| compound | system | method | remark | detachment energy of selenium as a free atom, with the charge state staying at +2 [eV] | binding energy Eb referenced to an isolated Se atom, positive for a bound state, for the Fermi level at the conduction band minimum of amorphous InGaZnO4 [eV] |
|---|---|---|---|---|---|
| oxygen-vacancy–selenium complex near the interface of an amorphous SiO2 film on amorphous InGaZnO4 | 0.8 Å into the amorphous InGaZnO4 from interface 1 | HISS | one site in one model; a lower structure may be missing; not checked against measurements | 1.18 | 3.32 |